r²SCAN+rVV10 predicts that C27H24FeN2 (space group P1) has an effective electron mass in the a direction of 2.0 m0 and an effective electron mass at 21° to the b* axis of 30 m0.

r²SCAN+rVV10 gives TlZnInCl6 (space group P312) an effective mass of electrons in the (001) plane of 2.1 m0 and an electron effective mass along c of 1.1 m0.

r²SCAN+rVV10 predicts that Rb2LaPuTe4 (space group P2/m) has a me*[010] of 3.1 m0.

r²SCAN+U gives CaNi2O4 (space group Pbcm) an electron effective mass along c of 0.78 m0, an effective electron mass in the a direction of 1.0 m0 and a me*[010] of 1.3 m0.

r²SCAN+rVV10 gives K3Ta2AsSe11 (space group Cc) an electron mass 7° off the [10−1] direction of 0.56 m0, an electron mass 16° off the [101] direction of 2.5 m0 and a me*[010] of 5.8 m0.

r²SCAN+rVV10 predicts that C15H9N (space group Fdd2) has an electron effective mass along c of 0.62 m0, an effective electron mass in the a direction of 3.9 m0 and a me*[010] of 7.7 m0.

r²SCAN gives NaSeO2Br (space group P21/m) a me*[010] of 0.21 m0, a conduction-band effective mass at 13° from the c axis of 1.7 m0 and a conduction-band effective mass 13° off the bc-plane normal of 20 m0.

r²SCAN predicts that Ba3AlN3 (space group P21/c) has a me*[010] of 1.0 m0, an electron mass 3° off the [101] direction of 1.5 m0 and an electron mass 15° off the [10−1] direction of 4.8 m0.

r²SCAN predicts that AgAlSi3O8 (space group P-1) has an electron mass 11° off the [1−10] direction of 0.52 m0, an electron mass 10° off the [111] direction of 0.55 m0 and a conduction-band effective mass at 19° from the c axis of 0.59 m0.

r²SCAN+rVV10 gives NbSe2I2 (space group C2/m) an electron effective mass me* at 6° from a of 0.74 m0, a me*[010] of 1.9 m0 and a conduction-band effective mass at 6° from the normal to the (001) plane of 5.4 m0.

r²SCAN+U gives RbCoTeO6 (space group P312) an effective mass of electrons in the (001) plane of 6.2 m0 and an electron effective mass along c of 14 m0.

r²SCAN+U gives iron pyroborate (space group P1) an electron effective mass me* at 3° from a of 1.4 m0, a conduction-band effective mass at 11° from the c axis of 7.7 m0 and an effective electron mass at 11° to the b* axis of 12 m0.

r²SCAN+rVV10 predicts that Sr2SbCl (space group I41/amd) has an effective mass of electrons in the (001) plane of 0.42 m0 and an electron effective mass along c of 0.36 m0.

r²SCAN+rVV10 predicts that C4H10N8O6 (space group P-1) has an effective electron mass in the a direction of 11 m0.

r²SCAN predicts that K2MgH4 (space group I4/mmm) has an effective mass of electrons in the (001) plane of 0.47 m0 and an electron effective mass along c of 0.52 m0.

r²SCAN gives K3NaTh2O6 (space group C2/c) a conduction-band effective mass at 4° from the normal to the (001) plane of 0.52 m0 and a conduction-band effective mass normal to that direction of 0.49 m0.